DFT results

Q: What does r2SCAN give for CsCl-type LuHg in Pm-3m?
A: The reflectance (450 nm) is 55 %, the reflectance (550 nm) is 51 %, the reflectance (633 nm) is 51 % and the reflectance (650 nm) is 51 %.